First-principles data

1. Ti3Sn6S6P2Se10 (No. 8), intermediate defect pair: PET-MAD-S 1.6 (machine-learned potential) (remark: doubtful: it includes the strain energy of another functional's geometry) defect pairing energy (negative when pairing is favourable) 0.090 eV